Within rev-vdW-DF2, an ordered monolayer of the carboxylic acid C7H6O2 (R-COOH → RCOO* + ½ H2, R = phenyl) on bare Cu(111) (3.64 molecules per nm², 1 per cell) (remark: this kind of calculation missed its lab check) is found to have a SAM thickness (uncoated surface's top atom to molecules' top atom, H atoms excluded) of 6.4 angstrom.
Within rev-vdW-DF2, an ordered monolayer of the phosphonic acid C6H7O3P (R-PO(OH)2 → RPO3H* + ½ H2, R = phenyl) on pristine Ru(0001) (3.17 molecules per square nanometre, with 1 in the computational cell) (remark: this kind of calculation missed its lab check) is found to have a SAM thickness (uncoated surface's top atom to molecules' top atom, H atoms excluded) of 7.3 angstrom.
Within rev-vdW-DF2, an ordered monolayer of the amine C6H7N (R-NH2 → RNH2*, R = phenyl) on clean α-Al$_2$O$_3$(0001) surface (3.41 molecules per square nanometre, with 2 in the computational cell) (remark: this kind of calculation missed its lab check) is found to have a SAM thickness (uncoated surface's top atom to molecules' top atom, H atoms excluded) of 5.0 angstrom.
An ordered monolayer of the phosphonic acid C12H11O3P (R-PO(OH)2 → RPO3H* + ½ H2, R = biphenyl-4-yl) on pristine (100) face of TiN (4.48 molecules per square nanometre, with 2 in the computational cell) was studied in rev-vdW-DF2 (remark: this kind of calculation missed its lab check), where its SAM thickness (uncoated surface's top atom to molecules' top atom, H atoms excluded) equals 10.7 angstrom.
Within rev-vdW-DF2, an ordered monolayer of the phosphonic acid C11H25O4P (R-PO(OH)2 → RPO3H* + ½ H2, R = 11-hydroxyundecyl) on pristine W(110) (4.04 molecules per square nanometre, with 2 in the computational cell) (remark: this kind of calculation missed its lab check) is found to have a SAM thickness (uncoated surface's top atom to molecules' top atom, H atoms excluded) of 14.2 angstrom.
An ordered monolayer of the carboxylic acid C19H38O2 (R-COOH → RCOO* + H*, R = octadecyl, H* on a surface anion) on clean anatase TiO$_2$(101) surface (2.58 molecules per square nanometre, with 1 in the computational cell) was studied in rev-vdW-DF2 (remark: this kind of calculation missed its lab check), where its SAM thickness (uncoated surface's top atom to molecules' top atom, H atoms excluded) equals 12.3 angstrom.
An ordered monolayer of the phosphonic acid C10H6F17O3P (R-PO(OH)2 → RPO3H* + ½ H2, R = 1H,1H,2H,2H-perfluorodecyl) on pristine Mo(110) (2.86 molecules per square nanometre, with 1 in the computational cell) was studied in rev-vdW-DF2 (remark: this kind of calculation missed its lab check), where its SAM thickness (uncoated surface's top atom to molecules' top atom, H atoms excluded) equals 13.1 angstrom.
An ordered monolayer of the thiol C8H18S (R-SH → RS* + H*, R = octyl, H* on a surface anion) on (-111) face of bare monoclinic HfO$_2$ (4.58 molecules per square nanometre, with 2 in the computational cell) was studied in rev-vdW-DF2 (remark: this kind of calculation missed its lab check; protons moved, so the layer isn't quite the equation's product), where its SAM thickness (uncoated surface's top atom to molecules' top atom, H atoms excluded) equals 9.3 angstrom.
An ordered monolayer of the phosphonic acid C6H7O3P (R-PO(OH)2 → RPO3H* + H*, R = phenyl, H* on a surface anion) on bare Cu2O(111) (3.23 molecules per nm², 1 per cell) was studied in rev-vdW-DF2 (remark: this kind of calculation missed its lab check; a non-stoichiometric surface may be more stable; includes a rearrangement of the surface), where its SAM thickness (uncoated surface's top atom to molecules' top atom, H atoms excluded) equals 6.0 angstrom.
An ordered monolayer of the sulfonic acid C6H6O3S (R-SO3H → RSO3* + H*, R = phenyl, H* on a surface anion) on (001) face of bare monoclinic WO$_3$ (1.84 molecules per square nanometre, with 1 in the computational cell) was studied in rev-vdW-DF2 (remark: this kind of calculation missed its lab check; protons moved, so the layer isn't quite the equation's product), where its SAM thickness (uncoated surface's top atom to molecules' top atom, H atoms excluded) equals 3.5 angstrom.
An ordered monolayer of the phosphonic acid C12H27O3P (R-PO(OH)2 → RPO3H* + H*, R = dodecyl, H* on a surface anion) on bare monoclinic ZrO2(-111) (4.51 molecules per nm², 2 per cell) was studied in rev-vdW-DF2 (remark: this kind of calculation missed its lab check; a proton has passed between the heads, so the equation gives their average form), where its SAM thickness (uncoated surface's top atom to molecules' top atom, H atoms excluded) equals 14.8 angstrom.
An ordered monolayer of the silanetriol C18H40O3Si (O-H* + R-Si(OH)3 → O-Si(OH)2R* + H2O, R = octadecyl) on β-Si3N4(0001) with 6.0 OH and 6.0 NH per nm² (4 molecules per nm², 2 per cell) was studied in rev-vdW-DF2 (remark: this kind of calculation missed its lab check; the silanes aren't cross-linked), where its SAM thickness (uncoated surface's top atom to molecules' top atom, H atoms excluded) equals 18.7 angstrom.
An ordered monolayer of the phosphonic acid C6H7O3P (R-PO(OH)2 → RPO3* + H2, R = phenyl) on pristine Co(0001) (3.17 molecules per square nanometre, with 1 in the computational cell) was studied in rev-vdW-DF2 (remark: this kind of calculation missed its lab check), where its SAM thickness (uncoated surface's top atom to molecules' top atom, H atoms excluded) equals 6.8 angstrom.